amorphous SiOCN network in which 11% of the atoms are hydrogen (simulation cell Si40O40N18C10H14), reaction Si-O + HCl → Si-Cl + H-O of one molecule with one Si-O bond, lowest of all such bonds tested; PBE0-D3(BJ) on r²SCAN+rVV10 geometries (remark: barely checked against measurements; the glass is a bond-switching model; probably about 0.2 eV too low, to judge by coupled cluster on molecules); relative TS energy ΔE_TS (w.r.t. the gas-phase reactant and guest-free glass): 0.41 eV
glassy As2Se3, reaction As-Se + HF → As-F + H-Se of one molecule with one As-Se bond, for one 2.43 Å As–Se bond selected for low product energy, attacked As coordinated by 3 Se, leaving Se by 2 As, As–Se–As angle 88°; rev-vdW-DF2 on r²SCAN+rVV10 geometries (remark: barely checked against measurements; a learned potential made the glass; other bonds change too; probably about 0.2 eV too low, to judge by coupled cluster on molecules; the highest of 3 saddles); relative TS energy ΔE_TS (w.r.t. the gas-phase reactant and guest-free glass): 0.85 eV; ΔE‡ relative to the molecule's lowest minimum beside the bond: 1.26 eV
Si-rich a-SiN:H with 13 at.% H (Si52N56H16 model), reaction Si-H + HCl → Si-Cl + H2 of one molecule with one Si-H bond, at one 1.5 Å bond picked for a low transition state and for a low product, with the attacked Si bonded to 1 H, 2 N and 1 Si, and the leaving H to 1 Si; rev-vdW-DF2 on r²SCAN+rVV10 geometries (remark: barely checked against measurements; the glass is a bond-switching model; probably about 0.2 eV too low, to judge by coupled cluster on molecules); relative TS energy ΔE_TS (w.r.t. the gas-phase reactant and guest-free glass): 0.07 eV; ΔE‡ relative to the molecule's lowest minimum beside the bond: 0.41 eV
α-cristobalite SiO2 cut along the (101) plane and hydroxylated to 4.9 Q³ Si–OH groups per nm², etch step (*NH)SiF3 + H2O(g) → *NH2 + SiF3(OH)(g) (H2O breaking the last Si-N back bond), simulation cell of 1.63 nm²; HSE06-D3(BJ)//r²SCAN+rVV10 with a CCSD(T) cluster correction (remark: r2SCAN+rVV10 missed its lab check on barriers; the reference surface relaxed to a lower form); transition-state energy relative to the separated reactants: 0.91 eV
amorphous Zr2Al2O7, reaction Zr-O + H2 → Zr-H + H-O of one molecule with one Zr-O bond, at one 2.16 Å bond picked as typical, with the attacked Zr bonded to 6 O, and the leaving O to 1 Al and 2 Zr at angles of 117° and 125° to the bond; rev-vdW-DF2 on r²SCAN+rVV10 geometries (remark: barely checked against measurements; a learned potential made the glass; other bonds change too; probably about 0.2 eV too low, to judge by coupled cluster on molecules; the search is unsure in glasses with a metal; the attacked bond doesn't fully break); relative TS energy ΔE_TS (w.r.t. the gas-phase reactant and guest-free glass): 2.52 eV; ΔE‡ relative to the molecule's lowest minimum beside the bond: 1.55 eV
glassy Ga2O3, reaction Ga-O + NH3 → Ga-NH2 + H-O of one molecule with one Ga-O bond, lowest of all such bonds tested; PBE0-D3(BJ) on r²SCAN+rVV10 geometries (remark: barely checked against measurements; a learned potential made the glass; probably about 0.2 eV too low, to judge by coupled cluster on molecules; the search is unsure in glasses with a metal; the attacked bond doesn't fully break; includes a lasting rearrangement of the glass); relative TS energy ΔE_TS (w.r.t. the gas-phase reactant and guest-free glass): -0.21 eV
β-Si3N4(0001) with 6.0 NH2 and 6.0 NH per nm², etch step (*N)2(*NH)Si(CF3) + HF(g) + H2O(g) → (*N)2SiF(CF3) + *NH2 + H2O(g) (HF breaking the Si-N back bond (to *NH), with H2O as the proton's relay), 1.50 nm² cell; rev-vdW-DF2//r²SCAN+rVV10 (remark: r2SCAN+rVV10 missed its lab check on barriers; a lower path may exist; the path runs on past a lower adduct); transition-state energy relative to the separated reactants: 0.91 eV; reverse barrier from an intermediate: 1.19 eV
amorphous organosilicate dielectric (SiCOH) averaging 0.33 methyl groups per silicon atom (simulated as Si30C10O55H30), reaction Si-CH3 + CH3OH → Si-OCH3 + CH4 of one molecule with one Si-CH3 bond, lowest of all such bonds tested; PBE0-D3(BJ) on r²SCAN+rVV10 geometries (remark: barely checked against measurements; the glass is a bond-switching model; probably about 0.2 eV too low, to judge by coupled cluster on molecules); relative TS energy ΔE_TS (w.r.t. the gas-phase reactant and guest-free glass): 1.35 eV
amorphous La2Si2O7, reaction Si-O + H2 → Si-H + H-O of one molecule with one Si-O bond, at one 1.61 Å bond picked as typical, with the attacked Si bonded to 4 O, and the leaving O to 1 Si and 2 La at angles of 95° and 139° to the bond; r²SCAN+rVV10 (remark: barely checked against measurements; a learned potential made the glass; other bonds change too; probably about 0.2 eV too low, to judge by coupled cluster on molecules; the search is unsure in glasses with a metal; the attacked bond doesn't fully break); relative TS energy ΔE_TS (w.r.t. the gas-phase reactant and guest-free glass): 2.56 eV
glassy Hf2Si2O5N2, reaction Si-O + H2 → Si-H + H-O of one molecule with one Si-O bond, one Si–O bond (1.64 Å) chosen for a low-lying TS, with 3 O and 1 N around the attacked Si, and 1 Si and 2 Hf around the leaving O, whose other bonds lie at 90° and 138° to it; PBE0-D3(BJ) on r²SCAN+rVV10 geometries (remark: barely checked against measurements; a learned potential made the glass; other bonds change too; probably about 0.2 eV too low, to judge by coupled cluster on molecules; the search is unsure in glasses with a metal; the attacked bond doesn't fully break); relative TS energy ΔE_TS (w.r.t. the gas-phase reactant and guest-free glass): 1.39 eV; ΔE‡ relative to the molecule's lowest minimum beside the bond: 1.43 eV
amorphous Na2Si2O5, reaction Si-O + HF → Si-F + H-O of one molecule with one Si-O bond, at one 1.67 Å bond picked as typical, with the attacked Si bonded to 4 O, and the leaving O to 2 Si at an angle of 128° to the bond; r²SCAN on r²SCAN+rVV10 geometries (remark: barely checked against measurements; a learned potential made the glass; other bonds change too; probably about 0.2 eV too low, to judge by coupled cluster on molecules; the search is unsure in glasses with a metal; the highest of 2 saddles); relative TS energy ΔE_TS (w.r.t. the gas-phase reactant and guest-free glass): 0.73 eV
borosilicate glass (BSG) with 4 B atoms per 15 Si atoms (Si30B8O72 cell), reaction Si-O + HCl → Si-Cl + H-O of one molecule with one Si-O bond, at one 1.63 Å bond selected for low product energy, attacked Si coordinated by 4 O, leaving O by 1 B and 1 Si, Si–O–B angle 137°; rev-vdW-DF2 on r²SCAN+rVV10 geometries (remark: barely checked against measurements; the glass is a bond-switching model; probably about 0.2 eV too low, to judge by coupled cluster on molecules); relative TS energy ΔE_TS (w.r.t. the gas-phase reactant and guest-free glass): 1.17 eV; ΔE‡ relative to the molecule's lowest minimum beside the bond: 0.47 eV